[hybrid DFT (HSE06)] corundum (aluminum oxide), C–Mg complex (C_Al–Mg_Al), charge +2, spin 1, about C1 symmetry, nucleus: O with 3 Al at 1.79 to 1.87 Å, 2.55 Å from the atom with the most spin: p-projected spin magnetization within the atom's PAW sphere = 0.051 electrons
[hybrid DFT (HSE06)] monoclinic zirconium dioxide (#14), Al–Ge complex (Al_Zr–Ge_Zr), charge 0, spin 1/2, about C1 symmetry, nucleus: O with 1 Al at 1.93 Å and 1 Zr at 2.21 Å, with the most spin (remark: a lower, rearranged state exists): p-projected spin magnetization within the atom's PAW sphere = 0.669 electrons
[hybrid DFT (HSE06)] α-quartz germania, F–vacancy complex (F_O–Vac_O), charge 0, spin 1/2, about C1 symmetry, nucleus: O with 2 Ge at 1.73 to 1.78 Å, 1.78 Å from the atom with the most spin, the lower in isotropic coupling's size of 2 such (remark: this charge is never the stable one): p-projected spin magnetization within the atom's PAW sphere = 0.037 electrons
[hybrid DFT (HSE06)] HfZrO4 (HZO) (#7), substitutional Rh impurity at the Hf site, polar orthorhombic phase, Hf and Zr in alternate (001) planes, charge 0, spin 1/2, about C1 symmetry, nucleus: O with 1 Rh at 1.94 Å and 2 Zr at 2.06 to 2.21 Å, 1.94 Å from the atom with the most spin: p-projected spin magnetization within the atom's PAW sphere = 0.050 electrons
[hybrid DFT (HSE06)] AlN (aluminum nitride), Sc–vacancy complex (Sc_Al–Vac_Al), charge 0, spin 3/2, about Cs symmetry, nucleus: N with 3 Al at 1.87 to 1.89 Å, with the most spin, mean of 2 alike: p-projected spin magnetization within the atom's PAW sphere = 0.483 electrons
[hybrid DFT (HSE06)] ferroelectric orthorhombic hafnia, Mg–vacancy complex (Mg_Hf–Vac_O), charge +1, spin 1/2, on the O site with 3 Hf at a mean 2.10 Å, about C1 symmetry, nucleus: O with 3 Hf at 2.09 to 2.12 Å, 2.62 Å from the atom with the most spin (remark: this charge is never the stable one; the electron may be partly the host's own): p-projected spin magnetization within the atom's PAW sphere = 0.025 electrons
[hybrid DFT (HSE06)] monoclinic gallium(III) oxide, Li–Sn complex (Li_Ga–Sn_Ga), charge +1, spin 1, on the Ga site with 4 O at a mean 1.84 Å and the Ga site with 6 O at a mean 2.00 Å, about Cs symmetry, nucleus: O with 2 Ga at 1.89 to 2.01 Å and 1 Li at 1.93 Å, with the most spin, mean of 2 alike: p-projected spin magnetization within the atom's PAW sphere = 0.675 electrons
[hybrid DFT (HSE06)] alpha-quartz silica, Ga–Li complex (Ga_Si–Li_i), charge +1, spin 1/2, about C1 symmetry, nucleus: O with 2 Si at 1.59 to 1.64 Å, 2.54 Å from the atom with the most spin (remark: HSE06, which gave the structure, may spread the hole too far): p-projected spin magnetization within the atom's PAW sphere = 0.054 electrons
[hybrid DFT (HSE06)] hexagonal lanthana (#164), Ge–O complex (Ge_La–O_i), charge +2, spin 1/2, about C1 symmetry, nucleus: O with 1 O at 1.32 Å and 5 La at 2.61 to 3.20 Å, 1.32 Å from the atom with the most spin: p-projected spin magnetization within the atom's PAW sphere = 0.302 electrons